First-principles data

According to anisotropic Eliashberg theory in r²SCAN, Ta$_2$NbC$_3$ [Immm] has a superconducting transition temperature from anisotropic Eliashberg theory with the r2SCAN functional of 10.9 K. According to anisotropic Eliashberg theory in r²SCAN, Pd$_5$Ge [C2/m] has a superconducting transition temperature from anisotropic Eliashberg theory with the r2SCAN functional of 0.0 K.